Task: estimate the PBEsol on r2SCAN+rVV10 geometries result for a free-standing (101) film of 7 cation layers cut from non-polar orthorhombic (Pbcn) Hf0.5Zr0.5O2 (indexed on a 4.9 × 5.7 × 5.2 Å cell, Hf and Zr in alternate planes, bare) (remark: not checked against measurements).
Answer: surface energy (mean of both faces) 1.49 J m-2, ΔE_tot w.r.t. the bulk P21/c phase 689.2 meV per cation, parent-crystal ΔE vs. bulk monoclinic (P21/c) 146.2 meV per cation and magnitude of the vacuum potential step across the slab 0.00 eV

Task: estimate the LDA on r2SCAN+rVV10 geometries result for a freestanding ZrO₂ membrane with (101) faces and 5 cation layers, derived from the tetragonal P42/nmc polymorph (planes indexed using lattice constants 3.6, 3.6, 5.2 Å, surface oxygen replaced by NH, 4 on each face of the 45 Å² cell) (remark: not checked against measurements).
Answer: surface energy (mean of both faces, relative to the crystal and free NH3 and H2O at 0 K) 2.91 J m-2, ΔE vs. bulk m-phase (P21/c) and free NH₃ and H₂O at 0 K 881.5 meV per cation, parent-crystal ΔE vs. bulk monoclinic (P21/c) 54.7 meV per cation and substitution energy relative to the clean slab, per O replaced by NH, with NH₃ as reactant and H₂O as by-product (negative if exothermic) 1.066 eV

Task: estimate the r2SCAN+rVV10 result for a freestanding HfO₂ membrane with (112) faces and 5 cation layers, derived from the tetragonal P42/nmc polymorph (clean slab with symmetry constraints, indexed to a 3.6 × 3.6 × 5.2 Å bulk cell) (remark: not checked against measurements; keeps its phase only while its symmetry is held).
Answer: surface energy (mean of both faces) 2.15 J m-2, ΔE_tot w.r.t. the bulk P21/c phase 1103.1 meV per cation, E_rel with respect to the lowest minimum located for this film 88 meV per cation and magnitude of the vacuum potential step across the slab 0.00 eV